Simulation summary

According to r2SCAN+U shifted to the HSE06 gap, MnPbLi2F6 [R3, #146] has an absorption threshold for vertical transitions at α = 1 μm⁻¹ of 5.67 eV, a computed energy difference ΔE (absorption onset minus band gap) of 0.38 eV, an absorption threshold for vertical transitions at α = 10 μm⁻¹ of 6.24 eV, a coefficient of direct absorption for 589 nm light of 0.00 per μm and a theoretical maximum power conversion efficiency of a 0.5 μm thick solar cell from direct absorption of 0.0 %.
At the r2SCAN shifted to the HSE06 gap level, MoAc6O12 [R-3, #148] shows an absorption threshold for vertical transitions at α = 1 μm⁻¹ of 3.67 eV, a computed energy difference ΔE (absorption onset minus band gap) of 0.07 eV, an absorption threshold for vertical transitions at α = 10 μm⁻¹ of 3.89 eV, a coefficient of direct absorption for 589 nm light of 0.00 per μm and a theoretical maximum power conversion efficiency of a 0.5 μm thick solar cell from direct absorption of 0.7 %.